Simulation summary

Task: estimate the r²SCAN result for CuInO(PO4) (space group Pnma).
Answer: electron mass (along b) 3.4 m_e, electron mass (along a) 16 m_e and electron mass (along c) 17 m_e

Task: estimate the r2SCAN+rVV10 result for La8Sn3Sb3 (space group C2).
Answer: elastic constant (C46) 0.2 GPa

Q: What does r²SCAN give for VW2Pt8 (space group C2/m)?
A: The states at Fermi level with spin-orbit coupling is 0.83 per eV per atom and the cohesive energy with spin-orbit coupling is 5.86 eV/atom.

Q: What does r2SCAN+U shifted to the HSE06 gap give for RaMnF4 (space group Cmc21)?
A: The refractive index at 589 nm (along a) is 1.56, the refractive index at 589 nm (along b) is 1.54 and the refractive index at 589 nm (along c) is 1.56.

Task: estimate the r²SCAN result for NaZn₃H₂As₃O₁₂ (space group C2/c).
Answer: calculated band gap 3.25 eV

Q: What does r2SCAN+rVV10 give for ordered Cs₀.₂₅K₀.₅Li₀.₂₅Cl (space group Cmcm)?
A: The field gradient Vzz (Cs) is -3.23 ×10²¹ V/m², the field gradient's asymmetry (Cs) is 0.67, the quadrupole coupling size (Cs) is 0.268 MHz, the highest NQR line (Cs) is 0.055 MHz, the field gradient Vzz (K) is 0.42 ×10²¹ V/m² and the field gradient's asymmetry (K) is 0.77.

Q: What does r²SCAN give for CoLaC₂ (space group Amm2)?
A: The unscreened plasma energy of free electrons is 1.54 eV, the least unscreened plasma energy over polarisations is 1.45 eV, the lowest plasmon is 13.45 eV, the sunlight absorbed by an opaque piece is 55 %, the daylight through a 10 nm film is 30 % and the width of hyperbolic range is 0.00 eV.

Q: What does r²SCAN give for Ga₄Zr₈CN₃ (space group P3̄m1)?
A: The mean interband ε2 from 800 to 2500 nm is 28.

Task: estimate the r2SCAN+rVV10 result for Np₂YTl₃Te₆ (space group C2/m).
Answer: effective density of valence states at 300 K 3.1e+18 per cm³, distance to the next valence band of its spin 0.38 eV and distance to the valence top of the other spin 0.27 eV

Task: estimate the r2SCAN+rVV10 result for C10H8FeN4O2 (space group P-1).
Answer: electrons per atom (filled shells, Fe 3d) 6.4, band centre from the valence band top (filled shells, Fe 3d) -1.44 eV, electrons per atom (filled shells, C 2p) 2.6, band centre from the valence band top (filled shells, C 2p) -6.07 eV, electrons per atom (filled shells, O 2p) 4.1 and band centre from the valence band top (filled shells, O 2p) -5.68 eV

Task: estimate the r2SCAN + SOC result for Heusler PbMnRh₂.
Answer: spin magnetisation 0.91 T
Measurements on it find a saturation moment per atom of 1.03 μB (L2_1).

Q: What does r²SCAN give for Ag5(PO4)Te (space group P4/nmm)?
A: The electrons per atom (filled shells, Te 5s) is 1.8, the band centre from the valence band top (filled shells, Te 5s) is -11.80 eV, the electrons per atom (filled shells, Te 5p) is 4.6 and the band centre from the valence band top (filled shells, Te 5p) is -3.24 eV.

Task: estimate the r²SCAN result for Sn₆Mn₆Lu (space group P6/mmm).
Answer: net magnetic moment 0.00 μB/atom

Task: estimate the r²SCAN result for the 99Ru Mössbauer spectrum of MgRuSn (space group I4mm).
Answer: isomer shift against Ru metal (Ru) -0.66 mm/s, quadrupole coupling (Ru) -0.60 mm/s, field gradient Vzz (Ru) -7.78 ×10²¹ V/m² and field gradient's asymmetry (Ru) 0.00

Q: What does r2SCAN+rVV10 give for La₂HCl₃ (space group C2/m)?
A: The electron mass (along b) is 1.1 m_e, the electron mass (at 13° from the normal to the ab plane) is 2.0 m_e and the electron mass (at 13° from a) is 13 m_e.

Q: What does r²SCAN give for Ru₅Ta₂TiB₂ (space group P4/mbm)?
A: The volume is 12.9 Å³/atom.